Simulation summary

Rb$_{3}$Bi (space group P6$_{3}$/mmc), neutral rubidium vacancy defect (v$_\text{Rb}$) (11-fold site), calculated in a cell of 24 atoms
functional: PBE+D3(BJ)
remark: doubtful
DOS within ~0.4 eV of E$_{F}$: 0.362 states/eV per atom

Sn2Si4C5Ge (space group Pm), Bi substituting for Sn (4-fold site), 1 in 4
functional: DFT-LDA
DOS within ~0.4 eV of E$_{F}$: 0.138 states/eV per atom

LiMg14Zr (space group Amm2), neutral Mg vacancy (site 1 of 7), 32-atom cell
functional: r2SCAN meta-GGA
DOS within ~0.4 eV of E$_{F}$: 0.459 states/eV per atom

TaWS4, sheet
functional: RPBE
DOS within ~0.4 eV of E$_{F}$: 0.405 states/eV per atom

ordered Ta$_{0.75}$Nb$_{0.25}$S$_{2}$ (space group C2/m)
functional: r2SCAN+rVV10
DOS within ~0.4 eV of E$_{F}$: 0.430 states/eV per atom

Ni$_{6}$Al$_{5}$In$_{4}$ (space group R3)
functional: r2SCAN meta-GGA
DOS within ~0.4 eV of E$_{F}$: 0.296 states/eV per atom

α-NiS
functional: DFT (PBEsol)
DOS within ~0.4 eV of E$_{F}$: 0.701 states/eV per atom

SrAl$_{2}$Ga$_{2}$ (space group I4/mmm)
functional: rev-vdW-DF2
DOS within ~0.4 eV of E$_{F}$: 0.309 states/eV per atom

YRu$_{2}$Si$_{2}$ (space group I4/mmm)
functional: BLYP
DOS within ~0.4 eV of E$_{F}$: 0.478 states/eV per atom

Ta$_{3}$NbTi$_{2}$C$_{6}$ (space group Pm)
functional: vdW-DF-cx
DOS within ~0.4 eV of E$_{F}$: 0.318 states/eV per atom

CoAg2Al5 (space group P-3m1), Ga substituting for Al (next to 3 Ag and 9 Al), 1 in 20
functional: DFT (PBE)
DOS within ~0.4 eV of E$_{F}$: 0.441 states/eV per atom
spin polarisation near the Fermi level: -11.11 %
total spin moment per cell: 2.347 μB
maximum spin magnetic moment on a single atom: 0.650 μB

Al2In2PAs2Sb (space group Cmmm)
functional: DFT (PBE)
DOS within ~0.4 eV of E$_{F}$: 0.427 states/eV per atom

ThRhSi$_{3}$ (space group I4mm), neutral silicon vacancy defect (v$_\text{Si}$) (5-fold site), calculated in a cell of 25 atoms
functional: r2SCAN meta-GGA
DOS within ~0.4 eV of E$_{F}$: 0.390 states/eV per atom

MnAl$_{6}$ (space group Cmcm), ruthenium at the manganese position (Ru$_\text{Mn}$), substituted fraction x = 1/4
functional: SCAN
DOS within ~0.4 eV of E$_{F}$: 0.276 states/eV per atom

Mg2LuB6 (space group Cmmm)
functional: DFT (PBEsol)
DOS within ~0.4 eV of E$_{F}$: 0.194 states/eV per atom

MoSiC$_{2}$ (space group P3m1), neutral silicon vacancy defect (v$_\text{Si}$) (site 1 of 2), calculated in a cell of 32 atoms
functional: DFT-LDA
DOS within ~0.4 eV of E$_{F}$: 0.426 states/eV per atom

TaRu$_{2}$Al (space group P4/mmm)
functional: r2SCAN meta-GGA
DOS within ~0.4 eV of E$_{F}$: 0.229 states/eV per atom

Si$_{7}$CGe$_{6}$ (space group R3m)
functional: WC
DOS within ~0.4 eV of E$_{F}$: 0.080 states/eV per atom

Li2AuCd (space group Fm-3m)
functional: r2SCAN+D3(BJ)
DOS within ~0.4 eV of E$_{F}$: 0.283 states/eV per atom

V$_{2}$AlC MAX phase (space group P6$_{3}$/mmc), neutral vanadium vacancy defect (Va$_\text{V}$), calculated in a cell of 32 atoms
functional: vdW-DF-cx
DOS within ~0.4 eV of E$_{F}$: 0.550 states/eV per atom

In$_{4}$NSb$_{3}$ (space group Amm2), silicon at the antimony position (Si$_\text{Sb}$) (site 2 of 2), with 8.33% silicon
functional: DFT (PBE)
DOS within ~0.4 eV of E$_{F}$: 0.321 states/eV per atom

HfZrSe$_{3}$Te (space group Pm)
functional: optB88-vdW
DOS within ~0.4 eV of E$_{F}$: 0.144 states/eV per atom

PtCuAl4 (space group R-3m), neutral C interstitial, 24-atom cell
functional: r2SCAN+SOC
DOS within ~0.4 eV of E$_{F}$: 0.297 states/eV per atom

MoAl5 (space group P6322), neutral Al vacancy (site 2 of 3), 48-atom cell
functional: DFT (PBEsol)
remark: doubtful
DOS within ~0.4 eV of E$_{F}$: 0.289 states/eV per atom